1. CdS₃Zn₂ (Cmc2₁, #36): MACE-MPA-0 (machine-learned potential) Voigt–Reuss–Hill shear modulus 25.95 GPa, isotropic Young's modulus in the Voigt–Reuss–Hill (VRH) scheme 68.53 GPa, νH 0.320, polycrystalline longitudinal sound velocity 4.798 km/s, aggregate shear-wave velocity VS 2.466 km/s, Debye temperature ΘD from the average sound velocity 293.4 K